- polar orthorhombic (Pca21) HfO2 with In on 18.8% of the cation sites and compensating vacancies on 4.69% of the O sites, stress-free, one quasi-random Hf26In6O61 cell, single domain, axis 1 the long one and 3 along the polarization as counted from fluorite: PBEsol (remark: not checked against measurements) piezoelectric tensor element e31 -0.26 C m⁻², piezoelectric tensor element e32 -0.40 C m⁻², piezoelectric tensor element e15 0.10 C m⁻², piezoelectric tensor element e24 0.84 C m⁻²
- polar o-ZrO2 with 6.25% of the cations replaced by Al and 1.56% of the O sites left vacant as compensation, stress-free, one quasi-random Zr30Al2O63 cell, single domain, axis 1 the long one and 3 along the polarization as counted from fluorite: r2SCAN (remark: not checked against measurements) piezoelectric tensor element e31 -1.22 C m⁻², piezoelectric tensor element e32 -1.84 C m⁻², piezoelectric tensor element e15 -0.16 C m⁻², piezoelectric tensor element e24 1.08 C m⁻²
- B-substituted wurtzite GaN (16.7% cation-site substitution), stress-free, one quasi-random Ga40B8N48 cell, single domain: r2SCAN (remark: not checked against measurements) piezoelectric tensor element e31 -0.37 C m⁻², piezoelectric tensor element e15 -0.18 C m⁻², e31,f piezoelectric coefficient of a substrate-clamped film -0.38 C m⁻²
- Be-substituted wurtzite ZnO (25% cation-site substitution), stress-free, one quasi-random Zn36Be12O48 cell, single domain: HSE06 (remark: not checked against measurements) piezoelectric tensor element e31 -0.52 C m⁻², piezoelectric tensor element e15 -0.36 C m⁻², e31,f piezoelectric coefficient of a substrate-clamped film -0.81 C m⁻²
- wurtzite AlN with Ca on 33.3% of the cation sites and Ta on 16.7% of the cation sites, stress-free, one quasi-random Al24Ca16Ta8N48 cell, single domain: r²SCAN+rVV10 (remark: not checked against measurements) piezoelectric tensor element e31 -0.38 C m⁻², piezoelectric tensor element e15 -0.26 C m⁻², e31,f piezoelectric coefficient of a substrate-clamped film -1.81 C m⁻²
- polar o-Hf0.5Zr0.5O2 with 12.5% of the cations replaced by Dy and 3.12% of the O sites left vacant as compensation, stress-free, one quasi-random Hf14Zr14Dy4O62 cell, single domain, axis 1 the long one and 3 along the polarization as counted from fluorite: r²SCAN+rVV10 (remark: not checked against measurements) piezoelectric tensor element e31 -0.01 C m⁻², piezoelectric tensor element e32 -1.15 C m⁻², piezoelectric tensor element e15 0.23 C m⁻², piezoelectric tensor element e24 0.74 C m⁻²
- polar orthorhombic (Pca21) ZrO2 with Y on 12.5% of the cation sites and compensating vacancies on 3.12% of the O sites, with the dopants filling adjacent cation planes in turn, normal to the polar phase's c axis, stress-free, Zr28Y4O62 cell, single domain, axis 1 the long one and 3 along the polarization as counted from fluorite: HSE06 (remark: not checked against measurements; the polar phase is strongly distorted) piezoelectric tensor element e31 0.24 C m⁻², piezoelectric tensor element e32 -0.92 C m⁻², piezoelectric tensor element e15 0.06 C m⁻², piezoelectric tensor element e24 0.88 C m⁻²
- polar o-ZrO2 with 6.25% of the cations replaced by Y and 1.56% of the O sites left vacant as compensation, (001) film at -3% biaxial strain, one quasi-random Zr30Y2O63 cell, single domain, axis 1 the long one and 3 along the polarization as counted from fluorite: PBEsol (remark: not checked against measurements) piezoelectric tensor element e31 -0.01 C m⁻², piezoelectric tensor element e32 -2.09 C m⁻², piezoelectric tensor element e15 0.11 C m⁻², piezoelectric tensor element e24 0.96 C m⁻²
- polar o-ZrO2 with 6.25% of the cations replaced by La and 1.56% of the O sites left vacant as compensation, (001) film at -3% biaxial strain, one quasi-random Zr30La2O63 cell, single domain, axis 1 the long one and 3 along the polarization as counted from fluorite: r²SCAN+rVV10 (remark: not checked against measurements) piezoelectric tensor element e31 -0.44 C m⁻², piezoelectric tensor element e32 -1.87 C m⁻², piezoelectric tensor element e15 0.02 C m⁻², piezoelectric tensor element e24 0.80 C m⁻²
- polar o-ZrO2 with 18.8% of the cations replaced by Sc and 4.69% of the O sites left vacant as compensation, stress-free, one quasi-random Zr26Sc6O61 cell, single domain, axis 1 the long one and 3 along the polarization as counted from fluorite: r²SCAN+rVV10 (remark: not checked against measurements; a more distorted form of the stress-free polar phase is lower) piezoelectric tensor element e31 0.89 C m⁻², piezoelectric tensor element e32 -1.30 C m⁻², piezoelectric tensor element e15 0.15 C m⁻², piezoelectric tensor element e24 1.10 C m⁻²
- magnesium- and tantalum-codoped wurtzite AlN, with 25% and 12.5% of cation sites occupied, respectively, (0001) film at +3% biaxial strain, one quasi-random Al30Mg12Ta6N48 cell, single domain: r²SCAN+rVV10 (remark: not checked against measurements) piezoelectric tensor element e31 -0.45 C m⁻², piezoelectric tensor element e15 -0.07 C m⁻², e31,f piezoelectric coefficient of a substrate-clamped film -3.39 C m⁻²
- Sc-substituted wurtzite AlN (41.7% cation-site substitution), stress-free, one quasi-random Al28Sc20N48 cell, single domain: r2SCAN piezoelectric tensor element e31 -0.74 C m⁻², piezoelectric tensor element e15 -0.20 C m⁻², e31,f piezoelectric coefficient of a substrate-clamped film -2.81 C m⁻²
- polar orthorhombic (Pca21) ZrO2 with Y on 6.25% of the cation sites, Ga on 6.25% of the cation sites and compensating vacancies on 3.12% of the O sites, stress-free, one quasi-random Zr28Y2Ga2O62 cell, single domain, axis 1 the long one and 3 along the polarization as counted from fluorite: r²SCAN+rVV10 (remark: not checked against measurements) piezoelectric tensor element e31 1.33 C m⁻², piezoelectric tensor element e32 -1.76 C m⁻², piezoelectric tensor element e15 0.01 C m⁻², piezoelectric tensor element e24 0.93 C m⁻²
- polar orthorhombic (Pca21) HfO2 with Gd on 12.5% of the cation sites and compensating vacancies on 3.12% of the O sites, (111) film at +2% biaxial strain, one quasi-random Hf28Gd4O62 cell, single domain, axis 1 the long one and 3 along the polarization as counted from fluorite: LDA (remark: not checked against measurements; the polar phase is strongly distorted) piezoelectric tensor element e31 -0.08 C m⁻², piezoelectric tensor element e32 -1.15 C m⁻², piezoelectric tensor element e15 0.11 C m⁻², piezoelectric tensor element e24 1.04 C m⁻²
- polar orthorhombic (Pca21) Hf0.5Zr0.5O2 with Ga on 12.5% of the cation sites and Ta on 12.5% of the cation sites, stress-free, one quasi-random Hf12Zr12Ga4Ta4O64 cell, single domain, axis 1 the long one and 3 along the polarization as counted from fluorite: PBEsol (remark: not checked against measurements) piezoelectric tensor element e31 -3.20 C m⁻², piezoelectric tensor element e32 -2.15 C m⁻², piezoelectric tensor element e15 -0.49 C m⁻², piezoelectric tensor element e24 0.88 C m⁻²
- Sc-substituted wurtzite AlN (45.8% cation-site substitution), stress-free, one quasi-random Al26Sc22N48 cell, single domain: HSE06 piezoelectric tensor element e31 -0.82 C m⁻², piezoelectric tensor element e15 -0.16 C m⁻², e31,f piezoelectric coefficient of a substrate-clamped film -4.09 C m⁻²
- wurtzite AlN with Sc on 50% of the cation sites, with the dopants filling whole columns along c, stress-free, Al24Sc24N48 cell, single domain: r²SCAN+rVV10 piezoelectric tensor element e31 -0.89 C m⁻², piezoelectric tensor element e15 -0.16 C m⁻², e31,f piezoelectric coefficient of a substrate-clamped film -4.53 C m⁻²
- polar o-ZrO2 with 6.25% of the cations replaced by Al and 1.56% of the O sites left vacant as compensation, (111) film at +2% biaxial strain, one quasi-random Zr30Al2O63 cell, single domain, axis 1 the long one and 3 along the polarization as counted from fluorite: PBEsol (remark: not checked against measurements) piezoelectric tensor element e31 -3.22 C m⁻², piezoelectric tensor element e32 -3.26 C m⁻², piezoelectric tensor element e15 -0.60 C m⁻², piezoelectric tensor element e24 0.94 C m⁻²
- polar o-Hf0.5Zr0.5O2 with 12.5% of the cations replaced by Sm and 3.12% of the O sites left vacant as compensation, stress-free, one quasi-random Hf14Zr14Sm4O62 cell, single domain, axis 1 the long one and 3 along the polarization as counted from fluorite: r²SCAN+rVV10 (remark: not checked against measurements; the polar phase is strongly distorted) piezoelectric tensor element e31 0.10 C m⁻², piezoelectric tensor element e32 -0.49 C m⁻², piezoelectric tensor element e15 0.25 C m⁻², piezoelectric tensor element e24 0.81 C m⁻²
- wurtzite-type ZnO containing Sc at 4.17% of cation sites and charge-balancing cation vacancies at 2.08% of cation sites, stress-free, one quasi-random Zn45Sc2O48 cell, single domain: r2SCAN (remark: not checked against measurements) piezoelectric tensor element e31 -0.46 C m⁻², piezoelectric tensor element e15 -0.47 C m⁻², e31,f piezoelectric coefficient of a substrate-clamped film -1.94 C m⁻²
- polar orthorhombic (Pca21) ZrO2 with Al on 6.25% of the cation sites and Ta on 6.25% of the cation sites, (001) film at -2% biaxial strain, one quasi-random Zr28Al2Ta2O64 cell, single domain, axis 1 the long one and 3 along the polarization as counted from fluorite: r²SCAN+rVV10 (remark: not checked against measurements) piezoelectric tensor element e31 -1.35 C m⁻², piezoelectric tensor element e32 -2.07 C m⁻², piezoelectric tensor element e15 -0.19 C m⁻², piezoelectric tensor element e24 0.74 C m⁻²
- polar o-ZrO2 with 6.25% of the cations replaced by Gd and 1.56% of the O sites left vacant as compensation, (111) film at +2% biaxial strain, one quasi-random Zr30Gd2O63 cell, single domain, axis 1 the long one and 3 along the polarization as counted from fluorite: r²SCAN+rVV10 (remark: not checked against measurements) piezoelectric tensor element e31 -1.39 C m⁻², piezoelectric tensor element e32 -1.87 C m⁻², piezoelectric tensor element e15 -0.09 C m⁻², piezoelectric tensor element e24 0.93 C m⁻²
- polar orthorhombic (Pca21) HfO2 with Ce on 6.25% of the cation sites, (111) film at +3% biaxial strain, one quasi-random Hf30Ce2O64 cell, single domain, axis 1 the long one and 3 along the polarization as counted from fluorite: LDA (remark: not checked against measurements) piezoelectric tensor element e31 -2.47 C m⁻², piezoelectric tensor element e32 -1.75 C m⁻², piezoelectric tensor element e15 -0.37 C m⁻², piezoelectric tensor element e24 0.80 C m⁻²
- polar orthorhombic (Pca21) ZrO2 with Gd on 6.25% of the cation sites, Si on 3.12% of the cation sites and compensating vacancies on 1.56% of the O sites, stress-free, one quasi-random Zr29Gd2SiO63 cell, single domain, axis 1 the long one and 3 along the polarization as counted from fluorite: HSE06 (remark: not checked against measurements) piezoelectric tensor element e31 -0.77 C m⁻², piezoelectric tensor element e32 -1.01 C m⁻², piezoelectric tensor element e15 0.01 C m⁻², piezoelectric tensor element e24 0.74 C m⁻²
- polar orthorhombic (Pca21) HfO2 with Y on 6.25% of the cation sites and compensating vacancies on 1.56% of the O sites, (001) film at -3% biaxial strain, one quasi-random Hf30Y2O63 cell, single domain, axis 1 the long one and 3 along the polarization as counted from fluorite: r²SCAN+rVV10 (remark: not checked against measurements) piezoelectric tensor element e31 -0.47 C m⁻², piezoelectric tensor element e32 -1.61 C m⁻², piezoelectric tensor element e15 0.08 C m⁻², piezoelectric tensor element e24 0.81 C m⁻²
- polar orthorhombic ZrO2 (space group 29) with a cation-site Ce fraction of 25%, stress-free, one quasi-random Zr24Ce8O64 cell, single domain, axis 1 the long one and 3 along the polarization as counted from fluorite: HSE06 (remark: not checked against measurements; the polar phase is strongly distorted) piezoelectric tensor element e31 -0.63 C m⁻², piezoelectric tensor element e32 -1.04 C m⁻², piezoelectric tensor element e15 -0.11 C m⁻², piezoelectric tensor element e24 0.74 C m⁻²
- polar orthorhombic (Pca21) ZrO2 with Sr on 6.25% of the cation sites and compensating vacancies on 3.12% of the O sites, (111) film at -2% biaxial strain, one quasi-random Zr30Sr2O62 cell, single domain, axis 1 the long one and 3 along the polarization as counted from fluorite: PBEsol (remark: not checked against measurements) piezoelectric tensor element e31 -0.05 C m⁻², piezoelectric tensor element e32 -2.11 C m⁻², piezoelectric tensor element e15 0.14 C m⁻², piezoelectric tensor element e24 0.73 C m⁻²
- ZrO2 (polar orthorhombic, Pca2_1) co-doped with La on 12.5% and Si on 6.25% of cation sites, with charge-compensating vacancies on 3.12% of the O sublattice, stress-free, one quasi-random Zr26La4Si2O62 cell, single domain, axis 1 the long one and 3 along the polarization as counted from fluorite: r²SCAN+rVV10 (remark: not checked against measurements; the polar phase is strongly distorted) piezoelectric tensor element e31 -1.87 C m⁻², piezoelectric tensor element e32 -0.91 C m⁻², piezoelectric tensor element e15 -0.07 C m⁻², piezoelectric tensor element e24 0.44 C m⁻²
- polar o-ZrO2 with 3.12% of the cations replaced by Mg and 1.56% of the O sites left vacant as compensation, (001) film at -3% biaxial strain, one quasi-random Zr31MgO63 cell, single domain, axis 1 the long one and 3 along the polarization as counted from fluorite: r2SCAN (remark: not checked against measurements) piezoelectric tensor element e31 -0.34 C m⁻², piezoelectric tensor element e32 -2.09 C m⁻², piezoelectric tensor element e15 0.03 C m⁻², piezoelectric tensor element e24 0.92 C m⁻²
- polar orthorhombic (Pca21) Hf0.5Zr0.5O2 with Gd on 6.25% of the cation sites, Sc on 6.25% of the cation sites and compensating vacancies on 3.12% of the O sites, stress-free, one quasi-random Hf14Zr14Gd2Sc2O62 cell, single domain, axis 1 the long one and 3 along the polarization as counted from fluorite: HSE06 (remark: not checked against measurements; the polar phase is strongly distorted) piezoelectric tensor element e31 0.21 C m⁻², piezoelectric tensor element e32 -0.52 C m⁻², piezoelectric tensor element e15 0.21 C m⁻², piezoelectric tensor element e24 0.82 C m⁻²
- Sb-substituted wurtzite GaN (25% cation-site substitution), stress-free, one quasi-random Ga36Sb12N48 cell, single domain: HSE06 (remark: not checked against measurements) piezoelectric tensor element e31 0.27 C m⁻², piezoelectric tensor element e15 -0.41 C m⁻², e31,f piezoelectric coefficient of a substrate-clamped film 0.35 C m⁻²
- ZrO2 (polar orthorhombic, Pca2_1) co-doped with Gd on 12.5% and Ge on 6.25% of cation sites, with charge-compensating vacancies on 3.12% of the O sublattice, stress-free, one quasi-random Zr26Gd4Ge2O62 cell, single domain, axis 1 the long one and 3 along the polarization as counted from fluorite: HSE06 (remark: not checked against measurements; the polar phase is strongly distorted) piezoelectric tensor element e31 0.27 C m⁻², piezoelectric tensor element e32 -0.67 C m⁻², piezoelectric tensor element e15 0.05 C m⁻², piezoelectric tensor element e24 0.73 C m⁻²